Task: estimate the anisotropic Eliashberg theory in PBEsol result for tetragonal Zr₂AgH₂ (I4/mmm).
Answer: superconducting critical temperature Tc (anisotropic Migdal–Eliashberg) 3.2 K

Task: estimate the anisotropic Eliashberg theory in PBEsol result for HfBeSi (P63/mmc).
Answer: superconducting critical temperature Tc (anisotropic Migdal–Eliashberg) 0.0 K

Q: What does anisotropic Eliashberg theory in PBEsol give for fluorite-type NbH₂ (Fm-3m)?
A: The superconducting critical temperature Tc (anisotropic Migdal–Eliashberg) is 0.6 K.